- AlCu3Ti4 [#99], Hf substitutional on Ti (site 2 of 4), 1 in every 16 substituted: DFT-r2SCAN density of electronic states g(E) within roughly 0.4 eV on either side of the Fermi level 0.508 states/eV per atom
- Al2AsIn2N3 [#6], neutral Al-on-In antisite (site 2 of 4), 32-atom supercell: BLYP density of electronic states g(E) within roughly 0.4 eV on either side of the Fermi level 0.121 states/eV per atom
- AgCa2Ga3Ge4 [#21], Li substitutional on Ga (4-fold site), 1 in every 9 substituted: DFT-r2SCAN density of electronic states g(E) within roughly 0.4 eV on either side of the Fermi level 0.257 states/eV per atom
- As3MoNb [#12]: DFT-HSE06 density of electronic states g(E) within roughly 0.4 eV on either side of the Fermi level 0.343 states/eV per atom
- AlB2-type yttrium diboride: DFT-r2SCAN density of electronic states g(E) within roughly 0.4 eV on either side of the Fermi level 0.285 states/eV per atom
- RuCuZn2 [C2/m], neutral Ru vacancy, 36-atom cell: BEEF-vdW density of electronic states g(E) within roughly 0.4 eV on either side of the Fermi level 0.498 states/eV per atom
- Al2CoCu [#225]: DFT-PBEsol density of electronic states g(E) within roughly 0.4 eV on either side of the Fermi level 0.522 states/eV per atom
- AlCTi3 [#221], O substitutional on C, 1 in every 8 substituted: vdW-DF2 density of electronic states g(E) within roughly 0.4 eV on either side of the Fermi level 0.901 states/eV per atom
- BaCd2Ge2Li2 [#166]: MS-B86bl density of electronic states g(E) within roughly 0.4 eV on either side of the Fermi level 0.242 states/eV per atom
- CoCuScSn [#216], neutral Co-on-Cu antisite, 32-atom supercell: DFT-PBEsol (remark: doubtful: the cells may differ in a second way, such as a distortion that only some of them made, so their differences needn't come from the stated change) density of electronic states g(E) within roughly 0.4 eV on either side of the Fermi level 0.697 states/eV per atom
- AgMg3Zn8 [#156]: DFT-r2SCAN density of electronic states g(E) within roughly 0.4 eV on either side of the Fermi level 0.230 states/eV per atom
- HfNbTi3C5 [I4mm]: MVS density of electronic states g(E) within roughly 0.4 eV on either side of the Fermi level 0.198 states/eV per atom
- NbPtS6Sn [#156]: rVV10 density of electronic states g(E) within roughly 0.4 eV on either side of the Fermi level 0.255 states/eV per atom
- molybdenum diphosphide (MoP2) [#36], As substitutional on P (5-fold site), 12.5% As-doped: r2SCAN+SOC density of electronic states g(E) within roughly 0.4 eV on either side of the Fermi level 0.172 states/eV per atom
- AsS2Sc4Si [#10]: DFT-r2SCAN density of electronic states g(E) within roughly 0.4 eV on either side of the Fermi level 0.269 states/eV per atom
- Ag3Cu7 [#166], Mg substitutional on Ag (next to 9 Ag and 3 Cu), 16.7% Mg-doped: r2SCAN+SOC density of electronic states g(E) within roughly 0.4 eV on either side of the Fermi level 0.282 states/eV per atom